Relaxed structures from a DFT study of WCl5 adsorbed on bare wurtzite ZnO(10-10)

They can include metastable forms and reference structures, such as a clean host or a free molecule. Learned potentials proposed many of the starting structures, and made any amorphous part.

A slab (Cl5O64WZn64, net moment 1 μB), relaxed in r2SCAN+rVV10 with the first 64 atoms held:
134
Lattice="12.9027 0 0 0 10.3924 0 0 0 30" pbc="T T F"
O 1.611 1.972 5
O 4.837 1.972 5
O 8.062 1.972 5
O 11.288 1.972 5
O 1.611 7.168 5
O 4.837 7.168 5
O 8.062 7.168 5
O 11.288 7.168 5
Zn 1.607 0.163 5.344
Zn 4.833 0.163 5.344
Zn 8.059 0.163 5.344
Zn 11.284 0.163 5.344
Zn 1.607 5.359 5.344
Zn 4.833 5.359 5.344
Zn 8.059 5.359 5.344
Zn 11.284 5.359 5.344
Zn 3.224 2.578 5.815
Zn 6.45 2.578 5.815
Zn 9.675 2.578 5.815
Zn 12.901 2.578 5.815
Zn 3.224 7.774 5.815
Zn 6.45 7.774 5.815
Zn 9.675 7.774 5.815
Zn 12.901 7.774 5.815
O 3.22 4.541 5.964
O 6.446 4.541 5.964
O 9.671 4.541 5.964
O 12.897 4.541 5.964
O 3.22 9.737 5.964
O 6.446 9.737 5.964
O 9.671 9.737 5.964
O 12.897 9.737 5.964
O 0.003 1.941 7.765
O 3.228 1.941 7.765
O 6.454 1.941 7.765
O 9.68 1.941 7.765
O 0.003 7.137 7.765
O 3.228 7.137 7.765
O 6.454 7.137 7.765
O 9.68 7.137 7.765
Zn -0.001 5.179 7.878
Zn 3.225 5.179 7.878
Zn 6.45 5.179 7.878
Zn 9.676 5.179 7.878
Zn -0.001 10.376 7.878
Zn 3.225 10.376 7.878
Zn 6.45 10.376 7.878
Zn 9.676 10.376 7.878
Zn 1.616 2.556 8.675
Zn 4.841 2.556 8.675
Zn 8.067 2.556 8.675
Zn 11.293 2.556 8.675
Zn 1.616 7.752 8.675
Zn 4.841 7.752 8.675
Zn 8.067 7.752 8.675
Zn 11.293 7.752 8.675
O 1.612 4.53 8.758
O 4.838 4.53 8.758
O 8.064 4.53 8.758
O 11.289 4.53 8.758
O 1.612 9.726 8.758
O 4.838 9.726 8.758
O 8.064 9.726 8.758
O 11.289 9.726 8.758
O 1.627 7.133 10.543
O 8.055 1.936 10.584
O 1.615 1.958 10.559
O 4.81 1.968 10.586
O 11.303 1.962 10.57
Zn 4.872 5.146 10.623
Zn 11.31 5.14 10.647
Zn 1.598 5.174 10.596
Zn 8.102 5.167 10.634
O 4.82 7.127 10.577
O 8.049 7.146 10.576
O 11.289 7.114 10.561
Zn 1.608 10.389 10.613
Zn 4.865 10.39 10.62
Zn 11.259 10.382 10.616
Zn 8.057 10.35 10.653
Zn 0.017 7.763 11.426
Zn 0.029 2.58 11.496
Zn 6.429 2.573 11.498
Zn 9.679 2.566 11.476
O 3.201 4.531 11.482
O 6.489 4.534 11.507
Zn 3.21 7.823 11.454
Zn 6.422 7.781 11.488
Zn 9.679 7.777 11.451
O 12.892 9.719 11.463
O 3.23 9.771 11.494
Zn 3.19 2.556 11.555
O 9.704 4.53 11.557
O 0.043 4.556 11.604
O 6.441 9.745 11.566
O 9.68 9.74 11.562
Zn 3.374 5.37 13.206
O 12.872 1.877 13.328
O 0.067 7.19 13.324
Zn 12.764 10.282 13.338
O 3.162 1.904 13.428
O 6.38 1.935 13.421
O 9.713 1.95 13.404
Zn 6.549 5.165 13.447
O 6.425 7.139 13.397
O 9.659 7.107 13.36
O 3.105 7.28 13.372
Zn 3.338 10.285 13.399
Zn 9.714 5.136 13.507
Zn 0.029 5.244 13.461
Zn 6.414 10.345 13.534
Zn 9.684 10.367 13.523
Zn 8.04 2.689 13.991
Zn 11.349 2.763 14.048
O 4.85 4.599 14.038
Zn 11.294 7.849 14.005
Zn 8.053 7.956 13.98
Zn 4.752 2.738 14.145
Zn 4.796 7.797 14.23
O 8.108 4.513 14.309
O 11.378 4.6 14.309
Zn 1.553 8.054 14.338
O 11.275 9.672 14.326
O 8.059 9.77 14.313
O 1.585 9.991 14.269
O 4.835 9.663 14.355
Zn 1.549 1.68 14.487
O 1.862 4.803 14.537
Cl 0.69 2.842 16.294
W 2.314 4.836 16.266
Cl 0.861 6.884 16.303
Cl 4.052 6.428 16.375
Cl 3.879 3.059 16.495
Cl 1.894 4.834 18.514

A slab (Cl5O64WZn64, net moment 1 μB), relaxed in r2SCAN+rVV10 with the first 64 atoms held:
134
Lattice="12.9027 0 0 0 10.3924 0 0 0 30" pbc="T T F"
O 1.611 1.972 5
O 4.837 1.972 5
O 8.062 1.972 5
O 11.288 1.972 5
O 1.611 7.168 5
O 4.837 7.168 5
O 8.062 7.168 5
O 11.288 7.168 5
Zn 1.607 0.163 5.344
Zn 4.833 0.163 5.344
Zn 8.059 0.163 5.344
Zn 11.284 0.163 5.344
Zn 1.607 5.359 5.344
Zn 4.833 5.359 5.344
Zn 8.059 5.359 5.344
Zn 11.284 5.359 5.344
Zn 3.224 2.578 5.815
Zn 6.45 2.578 5.815
Zn 9.675 2.578 5.815
Zn 12.901 2.578 5.815
Zn 3.224 7.774 5.815
Zn 6.45 7.774 5.815
Zn 9.675 7.774 5.815
Zn 12.901 7.774 5.815
O 3.22 4.541 5.964
O 6.446 4.541 5.964
O 9.671 4.541 5.964
O 12.897 4.541 5.964
O 3.22 9.737 5.964
O 6.446 9.737 5.964
O 9.671 9.737 5.964
O 12.897 9.737 5.964
O 0.003 1.941 7.765
O 3.228 1.941 7.765
O 6.454 1.941 7.765
O 9.68 1.941 7.765
O 0.003 7.137 7.765
O 3.228 7.137 7.765
O 6.454 7.137 7.765
O 9.68 7.137 7.765
Zn -0.001 5.179 7.878
Zn 3.225 5.179 7.878
Zn 6.45 5.179 7.878
Zn 9.676 5.179 7.878
Zn -0.001 10.376 7.878
Zn 3.225 10.376 7.878
Zn 6.45 10.376 7.878
Zn 9.676 10.376 7.878
Zn 1.616 2.556 8.675
Zn 4.841 2.556 8.675
Zn 8.067 2.556 8.675
Zn 11.293 2.556 8.675
Zn 1.616 7.752 8.675
Zn 4.841 7.752 8.675
Zn 8.067 7.752 8.675
Zn 11.293 7.752 8.675
O 1.612 4.53 8.758
O 4.838 4.53 8.758
O 8.064 4.53 8.758
O 11.289 4.53 8.758
O 1.612 9.726 8.758
O 4.838 9.726 8.758
O 8.064 9.726 8.758
O 11.289 9.726 8.758
O 1.603 1.938 10.542
O 4.844 1.919 10.561
O 11.312 1.931 10.577
O 8.083 1.951 10.576
Zn 1.619 5.194 10.613
Zn 4.872 5.187 10.616
Zn 11.265 5.195 10.619
O 8.078 7.133 10.584
O 1.615 7.155 10.559
O 4.829 7.159 10.57
O 11.322 7.165 10.586
Zn 4.821 10.337 10.647
Zn 11.258 10.343 10.623
Zn 1.63 10.371 10.595
Zn 8.028 10.364 10.633
Zn 8.074 5.154 10.653
Zn 3.213 2.569 11.425
Zn 0.019 2.628 11.452
Zn 6.454 2.583 11.451
Zn 9.71 2.586 11.489
O 3.238 4.524 11.463
O 12.901 4.576 11.493
Zn 3.201 7.777 11.495
Zn 6.454 7.764 11.476
Zn 9.703 7.771 11.499
O 0.027 9.729 11.48
O 9.641 9.732 11.507
O 6.45 4.545 11.562
O 9.689 4.549 11.566
Zn 0.04 7.754 11.553
O 6.427 9.727 11.557
O 3.185 9.753 11.603
Zn 12.757 0.177 13.204
O 3.163 1.996 13.323
Zn 3.368 5.088 13.338
O 3.26 7.076 13.328
O 6.474 1.913 13.36
O 9.709 1.945 13.397
O 0.126 2.087 13.37
Zn 12.794 5.091 13.398
O 0.068 7.102 13.426
O 6.42 7.148 13.404
O 9.752 7.133 13.421
Zn 9.583 10.363 13.446
Zn 3.202 0.05 13.458
Zn 6.449 5.173 13.523
Zn 9.718 5.151 13.534
Zn 6.418 10.334 13.507
Zn 4.839 2.655 14.004
Zn 8.08 2.762 13.98
Zn 8.093 7.887 13.992
Zn 4.783 7.961 14.048
O 11.282 9.796 14.034
Zn 11.382 7.936 14.145
Zn 11.337 2.603 14.233
Zn 1.677 2.859 14.336
O 4.857 4.478 14.324
O 8.073 4.575 14.314
O 1.644 4.797 14.269
O 8.024 9.711 14.309
O 4.754 9.798 14.308
O 11.297 4.469 14.355
Zn 1.681 6.879 14.486
O 1.367 9.998 14.532
Cl 2.374 1.683 16.298
Cl 2.543 8.042 16.293
W 0.918 10.032 16.261
Cl 12.083 1.235 16.365
Cl 12.255 8.252 16.489
Cl 1.331 10.033 18.511
